Calculated properties

In-Zn-O in the amorphous phase (In:Zn at. ratio 2:1), mean spectrum of 64 random O atoms, no defects present, broadening width 1 eV, energy scale anchored to the peak measured in ZnO by r2SCAN with a full core hole (remark: such values missed their lab check; a learned potential made the glass) => onset of the O K-edge absorption (where the cross-section reaches 0.25 Mb) 531.52 eV, centroid of the O K-edge absorption (over 528 to 548 eV) 538.32 eV, peak energy of the O K-edge absorption (1st of 2 peaks) 533.4 eV, peak energy of the O K-edge absorption (2nd of 2 peaks) 537.0 eV
non-crystalline In–Ga–Zn oxide with [In]:[Ga]:[Zn] = 1:4:1, O atom (neighbours Ga at 1.84 Å (which has 4 O), Ga at 1.84 Å (4 O), Zn at 1.96 Å (5 O)), defect-free, quenched sample 6, rearranged to a lower-energy structure, broadened by 1 eV, energy axis aligned to the experimental ZnO peak by LAK with a full core hole on r2SCAN geometries (remark: such values missed their lab check; a learned potential made the glass) => onset of the O K-edge absorption (where the cross-section reaches 0.25 Mb) 532.73 eV, centroid of the O K-edge absorption (over 528 to 548 eV) 538.71 eV, peak energy of the O K-edge absorption (1st of 2 peaks) 535.2 eV, peak energy of the O K-edge absorption (2nd of 2 peaks) 545.9 eV
In-Ga-O in the amorphous phase (In:Ga at. ratio 1:1), O atom (neighbours Ga at 1.95 Å (which has 6 O), Ga at 2.00 Å (5 O), Ga at 2.02 Å (5 O), In at 2.33 Å (6 O)), defect-free quenched configuration #5, spectral broadening 1 eV, measured ZnO peak used as the energy calibration standard by r2SCAN with a full core hole (remark: such values missed their lab check; a learned potential made the glass) => onset of the O K-edge absorption (where the cross-section reaches 0.25 Mb) 532.63 eV, centroid of the O K-edge absorption (over 528 to 548 eV) 538.74 eV, peak energy of the O K-edge absorption (1st of 3 peaks) 534.8 eV, peak energy of the O K-edge absorption (2nd of 3 peaks) 537.1 eV, peak energy of the O K-edge absorption (3rd of 3 peaks) 540.0 eV
Ga-Zn-O in the amorphous phase (Ga:Zn at. ratio 1:2), O atom (neighbours Zn at 1.90 Å (which has 4 O), Zn at 1.98 Å (4 O), Zn at 1.98 Å (4 O), Zn at 2.03 Å (4 O)), defect-free quenched configuration #4, spectral broadening 1 eV, measured ZnO peak used as the energy calibration standard by r2SCAN with half a core hole (remark: such values missed their lab check; a learned potential made the glass) => onset of the O K-edge absorption (where the cross-section reaches 0.25 Mb) 532.17 eV, centroid of the O K-edge absorption (over 528 to 548 eV) 538.76 eV, peak energy of the O K-edge absorption (1st of 2 peaks) 536.2 eV, peak energy of the O K-edge absorption (2nd of 2 peaks) 542.4 eV
low-density amorphous structure of InGaZnO4 at 5.53 grams per cubic centimetre, O atom (neighbours Ga at 1.81 Å (which has 4 O), Zn at 1.88 Å (4 O), Zn at 1.95 Å (4 O)), defect-free quenched configuration #6, spectral broadening 1 eV, measured ZnO peak used as the energy calibration standard by LAK with a full core hole on r2SCAN geometries (remark: such values missed their lab check; a learned potential made the glass) => onset of the O K-edge absorption (where the cross-section reaches 0.25 Mb) 532.10 eV, centroid of the O K-edge absorption (over 528 to 548 eV) 538.45 eV, peak energy of the O K-edge absorption (the only peak) 535.7 eV
In-Ga-O in the amorphous phase (In:Ga at. ratio 2:1), mean spectrum of 8 random O atoms, defect-free quenched configuration #4, spectral broadening 1 eV, measured ZnO peak used as the energy calibration standard by r2SCAN with a full core hole (remark: such values missed their lab check; a learned potential made the glass) => onset of the O K-edge absorption (where the cross-section reaches 0.25 Mb) 531.78 eV, centroid of the O K-edge absorption (over 528 to 548 eV) 538.36 eV, peak energy of the O K-edge absorption (1st of 2 peaks) 533.6 eV, peak energy of the O K-edge absorption (2nd of 2 peaks) 537.8 eV
amorphous Ga-Zn oxide (Ga:Zn = 2:1), O atom (neighbours Zn at 1.85 Å (which has 4 O), Ga at 1.86 Å (4 O), Ga at 1.88 Å (4 O)), defect-free, quenched sample 8, 1 eV broadening, energy scale calibrated to ZnO's measured peak by r2SCAN with half a core hole (remark: such values missed their lab check; a learned potential made the glass) => onset of the O K-edge absorption (where the cross-section reaches 0.25 Mb) 532.83 eV, centroid of the O K-edge absorption (over 528 to 548 eV) 539.36 eV, peak energy of the O K-edge absorption (1st of 2 peaks) 538.4 eV, peak energy of the O K-edge absorption (2nd of 2 peaks) 544.3 eV
amorphous In-Ga oxide (In:Ga = 1:2), O atom (of a hydroxyl; neighbours Ga at 1.95 Å (which has 5 O), Ga at 2.06 Å (5 O), In at 2.39 Å (6 O); H at 0.973 Å; 0.97 Å from the defect) at interstitial H (charge +1; as a hydroxyl; nearest metals Ga at 2.3 Å, Ga at 2.4 Å, In at 2.8 Å, Ga at 3.0 Å and Ga at 3.0 Å), 1 eV broadening, energy scale calibrated to ZnO's measured peak by r2SCAN with half a core hole (remark: such values missed their lab check; a learned potential made the glass) => onset of the O K-edge absorption (where the cross-section reaches 0.25 Mb) 534.51 eV, centroid of the O K-edge absorption (over 528 to 548 eV) 540.40 eV, peak energy of the O K-edge absorption (1st of 3 peaks) 537.5 eV, peak energy of the O K-edge absorption (2nd of 3 peaks) 539.1 eV, peak energy of the O K-edge absorption (3rd of 3 peaks) 540.4 eV
amorphous In-Ga-Zn oxide (In:Ga:Zn = 2:1:3), O atom (neighbours Zn at 2.05 Å (which has 4 O), Zn at 2.06 Å (4 O), In at 2.14 Å (6 O), In at 2.16 Å (6 O)), defect-free, quenched sample 4, 1 eV broadening, energy scale calibrated to ZnO's measured peak by r2SCAN with a full core hole (remark: such values missed their lab check; a learned potential made the glass) => onset of the O K-edge absorption (where the cross-section reaches 0.25 Mb) 531.90 eV, centroid of the O K-edge absorption (over 528 to 548 eV) 538.29 eV, peak energy of the O K-edge absorption (1st of 3 peaks) 533.8 eV, peak energy of the O K-edge absorption (2nd of 3 peaks) 537.8 eV, peak energy of the O K-edge absorption (3rd of 3 peaks) 541.3 eV
Ga-Zn-O in the amorphous phase (Ga:Zn at. ratio 5:1), O atom (neighbours Ga at 1.83 Å (which has 4 O), Ga at 1.88 Å (5 O), Zn at 2.04 Å (5 O), Ga at 2.13 Å (5 O)), defect-free quenched configuration #6, spectral broadening 1 eV, measured ZnO peak used as the energy calibration standard by LAK with a full core hole on r2SCAN geometries (remark: such values missed their lab check; a learned potential made the glass) => onset of the O K-edge absorption (where the cross-section reaches 0.25 Mb) 533.15 eV, centroid of the O K-edge absorption (over 528 to 548 eV) 539.15 eV, peak energy of the O K-edge absorption (1st of 2 peaks) 535.0 eV, peak energy of the O K-edge absorption (2nd of 2 peaks) 540.0 eV
non-crystalline In–Ga–Zn oxide with [In]:[Ga]:[Zn] = 2:2:1, O atom (neighbours Ga at 1.89 Å (which has 4 O), In at 2.13 Å (5 O), In at 2.27 Å (5 O), In at 2.32 Å (5 O)), defect-free quenched configuration #7, spectral broadening 1 eV, measured ZnO peak used as the energy calibration standard by r2SCAN with a full core hole (remark: such values missed their lab check; a learned potential made the glass) => onset of the O K-edge absorption (where the cross-section reaches 0.25 Mb) 532.02 eV, centroid of the O K-edge absorption (over 528 to 548 eV) 538.52 eV, peak energy of the O K-edge absorption (1st of 3 peaks) 533.8 eV, peak energy of the O K-edge absorption (2nd of 3 peaks) 538.1 eV, peak energy of the O K-edge absorption (3rd of 3 peaks) 540.1 eV
In-Zn-O in the amorphous phase (In:Zn at. ratio 1:2), O atom (neighbours Zn at 1.92 Å (which has 4 O), Zn at 1.94 Å (4 O), In at 2.15 Å (6 O)), defect-free quenched configuration #7, spectral broadening 1 eV, measured ZnO peak used as the energy calibration standard by r2SCAN with a full core hole (remark: such values missed their lab check; a learned potential made the glass) => onset of the O K-edge absorption (where the cross-section reaches 0.25 Mb) 531.28 eV, centroid of the O K-edge absorption (over 528 to 548 eV) 538.44 eV, peak energy of the O K-edge absorption (1st of 3 peaks) 532.9 eV, peak energy of the O K-edge absorption (2nd of 3 peaks) 536.9 eV, peak energy of the O K-edge absorption (3rd of 3 peaks) 544.4 eV